- WF3 (C2/m), +1.6% biaxial strain in the (001) plane: r2SCAN+rVV10 softest optical mode frequency at q = 0 (negative if unstable) 182.4 cm⁻¹
- Sr₅OSe₄ (I4/mmm), at 1 GPa: GGA-PBEsol softest optical mode frequency at q = 0 (negative if unstable) -137.8 cm⁻¹
- Sn₂CuIn (P4/mmm): HSE03 softest optical mode frequency at q = 0 (negative if unstable) -43.56 cm⁻¹
- IBrCl₂ (P1̄): rVV10 softest optical mode frequency at q = 0 (negative if unstable) 42.66 cm⁻¹
- Zr2CuZn (P4/mmm), on the lattice of Zr2AuZn: HSE12s softest optical mode frequency at q = 0 (negative if unstable) 94.00 cm⁻¹
- Ge₃Si (R3̄m): r2SCAN meta-GGA softest optical mode frequency at q = 0 (negative if unstable) 58.92 cm⁻¹, Tr(κ_L)/3 at 300 K 45.54 W/mK, κ_L (⊥ c, 300 K) 51.38 W/mK, lattice thermal conductivity in the c direction at 300 K 33.88 W/mK, mean phonon thermal conductivity κ_ph at 300 K, excluding phonon-isotope scattering 51.71 W/mK
- InSb-I, +3.6% uniaxial strain along [110], other dimensions held: r2SCAN meta-GGA softest optical mode frequency at q = 0 (negative if unstable) 162.0 cm⁻¹
- AgTl₂AlF₆ (Fm3̄m): WC softest optical mode frequency at q = 0 (negative if unstable) -35.33 cm⁻¹
- SrInClBr₂ (P2₁/m): GGA-PBEsol softest optical mode frequency at q = 0 (negative if unstable) 27.64 cm⁻¹, average high-frequency dielectric constant 4.069, mean long-wavelength refractive index 2.017
- Ni5As (Cmmm): MACE-MPA-0 (machine-learned potential) softest optical mode frequency at q = 0 (negative if unstable) 124.4 cm⁻¹
- TiPd₃Au₂ (Cmmm): GGA-PBEsol softest optical mode frequency at q = 0 (negative if unstable) 88.76 cm⁻¹
- Hf₂Ta₂C₃N (Pmmm): PET-OMat-S (machine-learned potential) softest optical mode frequency at q = 0 (negative if unstable) 110.9 cm⁻¹
- KSeO₂Cl (P2₁/m): GGA-PBEsol softest optical mode frequency at q = 0 (negative if unstable) 27.43 cm⁻¹, average high-frequency dielectric constant 4.003, mean long-wavelength refractive index 2.001
- Pt2Mo-type VNi₂ (Immm), -1.6% biaxial strain in the (001) plane: MEAM (force field) (remark: doubtful: it relaxed to a cell whose proportions differ from the given one's by over 8%) softest optical mode frequency at q = 0 (negative if unstable) 217.5 cm⁻¹
- LaSnSbSe₆ (P312): GGA-PBEsol softest optical mode frequency at q = 0 (negative if unstable) 20.72 cm⁻¹
- Si₃GeC₆ (Cm), +1.5% biaxial strain in the (100) plane: r2SCAN meta-GGA softest optical mode frequency at q = 0 (negative if unstable) 159.4 cm⁻¹
- Ge₃Si₂ (R3̄m), +3% biaxial strain in the (0001) plane: GFN1-xTB (tight binding) softest optical mode frequency at q = 0 (negative if unstable) 45.85 cm⁻¹
- Cs₂HfSe₃ (Cmcm): r2SCAN meta-GGA softest optical mode frequency at q = 0 (negative if unstable) 30.38 cm⁻¹
- AlB₃P₂Sb₂ (Cmm2): PET-OMat-S (machine-learned potential) softest optical mode frequency at q = 0 (negative if unstable) 103.1 cm⁻¹
- Ir₃In (I4/mmm): PET-OMAD-S (machine-learned potential) softest optical mode frequency at q = 0 (negative if unstable) 130.5 cm⁻¹
- gamma-FeSi₂, -0.5% biaxial strain in the (111) plane: r2SCAN meta-GGA softest optical mode frequency at q = 0 (negative if unstable) 307.8 cm⁻¹
- TiRu₂Ge (Fm3̄m), +5.4% shear strain between [110] and [001]: rev-vdW-DF2 softest optical mode frequency at q = 0 (negative if unstable) 177.3 cm⁻¹
- AgCu₂AsS₄ (Pmn2₁): MACE-MPA-0 (machine-learned potential) softest optical mode frequency at q = 0 (negative if unstable) 32.83 cm⁻¹
- Zr₂SnPtS₈ (P3m1): rVV10 softest optical mode frequency at q = 0 (negative if unstable) 20.16 cm⁻¹
- PdSnSb₂ (Cmmm): r2SCAN meta-GGA softest optical mode frequency at q = 0 (negative if unstable) 51.05 cm⁻¹
- ReRuRhGe (F4̄3m): vdW-DF2 softest optical mode frequency at q = 0 (negative if unstable) -127.0 cm⁻¹
- Hf₂Mn₃Fe (R3̄m), +1% uniaxial strain along [0001]: r2SCAN meta-GGA (remark: doubtful) softest optical mode frequency at q = 0 (negative if unstable) 150.0 cm⁻¹
- SrGe2Bi (P4/mmm): GGA-PBEsol softest optical mode frequency at q = 0 (negative if unstable) -61.22 cm⁻¹
- CsRbHOCl (P1), +0.75% biaxial strain in the (001) plane: MACE-MPA-0 (machine-learned potential) softest optical mode frequency at q = 0 (negative if unstable) 37.29 cm⁻¹
- Zr2TiCu (P4/mmm), +3% biaxial strain in the (100) plane: SevenNet-0 (machine-learned potential) softest optical mode frequency at q = 0 (negative if unstable) 90.73 cm⁻¹
- RaGaO₆I (P312): PET-MAD-S 1.6 (machine-learned potential) softest optical mode frequency at q = 0 (negative if unstable) 93.36 cm⁻¹
- ZrFeNiSi₂ (I4̄m2): optPBE-vdW softest optical mode frequency at q = 0 (negative if unstable) 155.7 cm⁻¹